B substituting for In in bixbyite indium(III) oxide (C2-symmetric In site, charge +2, B relaxed off the site, no free-carrier scattering) was studied in r2SCAN + T-matrix and Boltzmann transport (remark: this method missed its lab check on dopants that give free carriers; the defect's scattering is probably a little low), where its lattice thermal conductivity at 300 K (1e17 defects/cm³) equals 13.4 W/(m K), its lattice thermal conductivity at 300 K (1e18 defects/cm³) equals 13.4 W/(m K), its lattice thermal conductivity at 300 K (1e19 defects/cm³) equals 12.7 W/(m K) and its lattice thermal conductivity at 300 K (1e20 defects/cm³) equals 9.67 W/(m K).

Within HSE06 (partly with r2SCAN force constants) + T-matrix and Boltzmann transport, a Na interstitial defect in beta-silicon nitride (charge +1, no free-carrier scattering, 1e20 defects/cm³, averaged over directions) (remark: the same calculation in r2SCAN missed its lab check on dopants that give free carriers; the defect's scattering is probably a little low; this method makes the pure crystal's conductivity far too high; rough, as an atom is too loosely held to be harmonic) is found to have a lattice thermal conductivity at 300 K (free paths limited by boundaries to 20 nm) of 22.4 W/(m K), a lattice thermal conductivity at 300 K (free paths limited by boundaries to 100 nm) of 52.8 W/(m K) and a lattice thermal conductivity at 300 K (free paths limited by boundaries to 1000 nm) of 104 W/(m K).

Within r2SCAN + T-matrix and Boltzmann transport, a P interstitial defect in alpha-gallium nitride (neutral, 1 unpaired electron, 1e20 defects/cm³, averaged over directions) (remark: this method missed its lab check; leaves out scattering by the defect's spin or reorientation) is found to have a lattice thermal conductivity at 300 K (free paths limited by boundaries to 20 nm) of 14.7 W/(m K), a lattice thermal conductivity at 300 K (free paths limited by boundaries to 100 nm) of 30.1 W/(m K) and a lattice thermal conductivity at 300 K (free paths limited by boundaries to 1000 nm) of 54.5 W/(m K).

Within r2SCAN + T-matrix and Boltzmann transport, Fe substituting for In in rhombohedral indium gallium zinc oxide (R3m) (ordered model, charge +1, 4 unpaired electrons, no free-carrier scattering, 1e20 defects/cm³, averaged over directions) (remark: this method missed its lab check on dopants that give free carriers; leaves out scattering by the defect's spin or reorientation; the change in the bonds probably reaches beyond the atoms calculated; the real, disordered material conducts heat much less well) is found to have a lattice thermal conductivity at 300 K (with only the defect's mass change) of 23.0 W/(m K).

Within PBEsol (partly with r2SCAN force constants) + T-matrix and Boltzmann transport, a Cu interstitial defect in monoclinic hafnia (P21/c) (charge +1, no free-carrier scattering, 1e20 defects/cm³, axes a < b < c) (remark: the same calculation in r2SCAN missed its lab check on dopants that give free carriers; the defect's scattering is probably a little low; the host's anharmonic force constants fit less well than usual) is found to have a lattice thermal conductivity at 300 K (along a) of 11.3 W/(m K), a lattice thermal conductivity at 300 K (along b) of 13.0 W/(m K) and a lattice thermal conductivity at 300 K (perpendicular to a and b) of 9.83 W/(m K).

A Mg interstitial defect in corundum-type gallium(III) oxide (charge +2, no free-carrier scattering, 1e20 defects/cm³, averaged over directions) was studied in r2SCAN + T-matrix and Boltzmann transport (remark: this method missed its lab check on dopants that give free carriers; the defect's scattering is probably a little low), where its lattice thermal conductivity at 300 K (with only the defect's force-constant change, as if it had no mass) equals 13.5 W/(m K).

Cr on Zn's site in wurtzite ZnO (P63mc) (charge +1, 3 unpaired electrons, no free-carrier scattering, 1e20 defects/cm³, averaged over directions) was studied in r2SCAN + T-matrix and Boltzmann transport (remark: this method missed its lab check on dopants that give free carriers; the defect's scattering is probably a little low; leaves out scattering by the defect's spin or reorientation), where its lattice thermal conductivity at 300 K (free paths limited by boundaries to 20 nm) equals 9.81 W/(m K), its lattice thermal conductivity at 300 K (free paths limited by boundaries to 100 nm) equals 17.7 W/(m K) and its lattice thermal conductivity at 300 K (free paths limited by boundaries to 1000 nm) equals 26.3 W/(m K).

Within r2SCAN + T-matrix and Boltzmann transport, a Pt interstitial defect in cubic gallium arsenide (neutral, 1e20 defects/cm³) (remark: this method missed its lab check; rough, as an atom is too loosely held to be harmonic) is found to have a lattice thermal conductivity at 300 K (free paths limited by boundaries to 20 nm) of 5.06 W/(m K), a lattice thermal conductivity at 300 K (free paths limited by boundaries to 100 nm) of 8.87 W/(m K) and a lattice thermal conductivity at 300 K (free paths limited by boundaries to 1000 nm) of 12.8 W/(m K).

Within PBEsol (partly with r2SCAN force constants) + T-matrix and Boltzmann transport, In on Zn's site in ZnTe (F-43m) (charge +1, no free-carrier scattering, 1e20 defects/cm³) (remark: the same calculation in r2SCAN missed its lab check on dopants that give free carriers; the change in the bonds probably reaches beyond the atoms calculated) is found to have a lattice thermal conductivity at 300 K (with only the defect's mass change) of 19.4 W/(m K).

Within PBEsol (partly with r2SCAN force constants) + T-matrix and Boltzmann transport, a Fe interstitial defect in cubic zinc selenide (charge +1, 3 unpaired electrons, no free-carrier scattering) (remark: the same calculation in r2SCAN missed its lab check on dopants that give free carriers; the defect's scattering is probably a little low; leaves out scattering by the defect's spin or reorientation) is found to have a lattice thermal conductivity at 300 K (1e17 defects/cm³) of 18.1 W/(m K), a lattice thermal conductivity at 300 K (1e18 defects/cm³) of 18.0 W/(m K), a lattice thermal conductivity at 300 K (1e19 defects/cm³) of 16.8 W/(m K), a lattice thermal conductivity at 300 K (1e20 defects/cm³) of 12.2 W/(m K) and a lattice thermal conductivity at 300 K (1e21 defects/cm³) of 5.62 W/(m K).

Within PBEsol (partly with r2SCAN force constants) + T-matrix and Boltzmann transport, Sb substituting for Mg in rock-salt magnesium oxide (charge -1, no free-carrier scattering, 1e20 defects/cm³) (remark: the same calculation in r2SCAN missed its lab check on dopants that give free carriers; the defect's scattering is probably a little low; may not be converged in the phonon mesh) is found to have a lattice thermal conductivity at 300 K (with only the defect's force-constant change) of 25.1 W/(m K).

Ca substituting for C in 4H-silicon carbide (P63mc) (4H polytype, hexagonal (h) C site, charge +3, 1 unpaired electron, Ca relaxed off the site, no free-carrier scattering, 1e20 defects/cm³) was studied in PBEsol (partly with r2SCAN force constants) + T-matrix and Boltzmann transport (remark: the same calculation in r2SCAN missed its lab check on dopants that give free carriers; the defect's scattering is probably a little low; leaves out scattering by the defect's spin or reorientation; may not be converged in the phonon mesh; rough, as its electronic state depends on the k-points), where its lattice thermal conductivity at 300 K (perpendicular to c) equals 132 W/(m K) and its lattice thermal conductivity at 300 K (along c) equals 122 W/(m K).